DFT results

formula & case & theory & result \\
\hline
ordered Hf₀.₇₅Ti₀.₂₅Se₂ & two-dimensional crystal & HISS & calculated bandgap 1.26 eV \\
stillwellite-type lead borophosphate & - & MACE-MPA-0 (machine-learned potential) & lowest zone-center optical phonon frequency (negative if imaginary) -38.10 cm-1 \\